Computed values

hydroxylated (-111)-oriented monoclinic HfO2 surface with 2.3 × 10¹⁴ terminal and 2.3 × 10¹⁴ bridging OH per cm², band of the O-H stretch of OH bonded to two Hf (the higher in wavenumber of 2 such; one mode per cell) at the reacting site after the step O-HfCl3* + H2O → O-HfCl2(OH)* + HCl (earlier: HfCl4 binds at O-H and loses Cl as HCl), A_cell = 1.3 nm²
functional: DFT-PBEsol
remark: such values missed their lab check in r2SCAN+rVV10; the product may have lower forms
harmonic normal-mode frequency: 3638 cm-1

low quartz (silica), P at the Si position neighboring F at the O position, charge-state-specific ground-state geometry
functional: DFT-r2SCAN
remark: not checked against measurements
(0/2-) transition level above the valence band: 6.45 eV
pressure derivative of the (0/-2) level position above the valence-band maximum: -40 meV/GPa
d[EC − ε(0/-2)]/dP: 133 meV/GPa

free-standing (100) slab of polar orthorhombic (Pca21) Hf0.5Zr0.5O2 with 6 cation layers, c as the polar axis, Hf and Zr alternating plane by plane, each face of the 26 Å² slab cell carrying 1 × (NH instead of O)
functional: one-shot HSE06 on r²SCAN+rVV10 orbitals and geometries
remark: not checked against measurements; sensitive to the arrangement of H; the k-mesh can miss a band edge
electron affinity E_vac − EC (bulk EC, surface with positive bound polarization charge): 1.77 eV
electron affinity (EA) based on the bulk conduction band edge, on the face with negative polarisation charge: 1.98 eV

MoSi2 thermal ALD with alternating MoO2Br2 and Si3H8 pulses, MoO2Br2 first, on Si-terminated tetragonal MoSi2(112), doses: 10 Pa for 2 s then 100 Pa for 10 s, with 5 s purges
functional: a mean-field microkinetic model on RPBE//rev-vdW-DF2 (worse than guessing on published processes)
remark: this model missed its lab check; some by-products' volatility is assumed; saturation is unsure, as dense layers rebuild the surface; no growth of MoSi2, with solid SiO2 favoured; that may be false, as this functional puts deposition too far uphill
net Mo loading per cycle at T = 300 °C: 0.00 atoms/nm²
net Si loading per cycle at T = 300 °C: 0.00 atoms/nm²
net Mo loading per cycle at T = 400 °C: 0.00 atoms/nm²
net Si loading per cycle at T = 400 °C: -0.0086 atoms/nm²

zinc blende gallium phosphide, Fe at an interstitial site
functional: r²SCAN with HSE06 band edges
remark: a lower state may be missing; such peaks were too low in GaN
emission maximum assuming radiative hole capture by a center of charge 0: 0.92 eV

β-silicon nitride, Zr at the Si position, defect conc. 1E20/cm³, charge 0
functional: PBEsol (partly with r²SCAN force constants) + T-matrix and Boltzmann transport
remark: the same calculation in r2SCAN missed its lab check; may not be converged in the phonon mesh; this method makes the pure crystal's conductivity far too high
300 K lattice thermal conductivity k⊥c: 44.9 W m⁻¹ K⁻¹
c-axis lattice thermal conductivity κL at room temperature: 82.4 W m⁻¹ K⁻¹

Y-doped wurtzite Ga0.75Sc0.25N with Y on 16.7% of cation sites, stress-free, Ga28Sc12Y8N48 SQS supercell, one configuration
functional: DFT-r2SCAN
remark: not checked against measurements
longitudinal bulk acoustic wave velocity along the c axis, open circuit: 6.58 km s⁻¹

bare InP(110) following chlorine adsorption, 2.7 × 10¹⁴ cm⁻² Cl added, A = 1.47 nm² per surface cell
functional: HSE06//r²SCAN+rVV10
remark: a rebuilt layer, which a real surface needn't reach; r2SCAN+rVV10 missed its lab check on level shifts
vacuum-level shift ΔE_vac from the unmodified surface, with the slab-interior potential as reference: 0.78 eV